DFT results

[r2SCAN+rVV10] cubic BP(110) on cubic LaAlO3(110): work of separation per unit area = 1.50 J/m^2, shortest interfacial contact distance = 1.47 Å, interfacial dipole shift = 1.90 eV
[r2SCAN+rVV10 with HSE06 band edges] trigonal Sb2Te(0001)/orthorhombic RuP2(010) interface (remark: this method failed a lab check: a barrier's change between two metals on one substrate): n-type Schottky barrier height = -0.03 eV, p-type Schottky barrier height = 1.08 eV
[r2SCAN+rVV10 with HSE06 band edges] hexagonal CaIn2P2(0001)/cubic RuSi(100) heterojunction: VBM of CaIn2P2 relative to RuSi = 0.26 eV, CBM of CaIn2P2 relative to RuSi = 0.71 eV
[r2SCAN+rVV10] C2/m Zn2V2O7(111) on Fm-3m CaO(100): work of separation per unit area = 0.96 J/m^2, shortest interfacial contact distance = 1.95 Å, interfacial dipole shift = 1.73 eV
[r2SCAN] a-SiO2/largely crystalline HfO2 with a dipole layer of Be oxide dosed at 10.9×10¹⁴ cations cm⁻² (remark: a learned potential made the glass; this method failed its lab check): shift in threshold voltage = -0.054 V, thickness added by the inserted layer = 1.651 Å, energy per cation relative to the crystalline oxide = 0.500 eV
[r2SCAN+rVV10] cubic LaPd3(110) on cubic Ni(110): work of separation per unit area = 3.45 J/m^2, shortest interfacial contact distance = 2.43 Å, work function of LaPd3 minus that of Ni = -0.12 eV
[r2SCAN+rVV10] Pmc21 ScAlN2(010) on Pm-3m RuAl(110) (remark: an idealized interface; this method failed its lab check): frozen-ion A/C of the interface = -1.0 m²/F, excess equivalent oxide thickness Δt_eq at fixed ionic positions = -0.3 Å
[r2SCAN+rVV10] monoclinic SrSiO3(10-1) on trigonal BaMg2Bi2(0001): work of separation per unit area = 0.67 J/m^2, shortest interfacial contact distance = 1.94 Å, interfacial dipole shift = -0.73 eV
[r2SCAN+rVV10 with HSE06 band edges] PtSeTe on HfNI (remark: this method failed a lab check: barrier for holes): VBM of HfNI relative to PtSeTe = -0.438 eV
[r2SCAN+rVV10] F-43m GaAs(110) on P63mc InN(11-20): work of separation per unit area = 1.12 J/m^2, shortest interfacial contact distance = 1.90 Å, interfacial dipole shift = -0.02 eV
[r2SCAN] GaP(110) covered by V2C: interfacial energy = 1.43 J/m^2
[r2SCAN with HSE06 band edges] CdS(000-1) covered by Ag (remark: this method failed a lab check: a barrier's change between two contacts on one III–V crystal; this method failed a lab check: a barrier's change between two nitrides or other such compounds on Si or Ge): n-type Schottky barrier height = 0.26 eV, p-type Schottky barrier height = 1.91 eV; vs experimental value: Ag on CdS: Schottky barrier for electrons = 0.56 eV (298 K, vacuum-cleaved surface, photoresponse)
[r2SCAN+rVV10 with HSE06 band edges] tetragonal BaS3(001)/monoclinic ScNbO4(010) heterojunction: VBM of BaS3 relative to ScNbO4 = 2.21 eV, CBM of BaS3 relative to ScNbO4 = -0.47 eV
[r2SCAN+rVV10] tetragonal Cs2HgO2(101) on orthorhombic SnS(100): work of separation per unit area = 0.37 J/m^2, shortest interfacial contact distance = 2.14 Å, interfacial dipole shift = -2.34 eV
[r2SCAN+rVV10 with HSE06 band edges] orthorhombic Ba5Sb4(001)/orthorhombic GaO2H(100) heterojunction: VBM of Ba5Sb4 relative to GaO2H = 4.89 eV, CBM of Ba5Sb4 relative to GaO2H = 0.08 eV
[r2SCAN with HSE06 band edges] Y3Cd gate on amorphous Al2O3 (remark: a learned potential made the glass; doubtful): p-type Schottky barrier height = 4.891 eV